Calculated properties

PBEsol gives SrWF6 in Fm-3m (started as Fm-3m) an energy relative to the P312 phase of -23.48 meV per atom.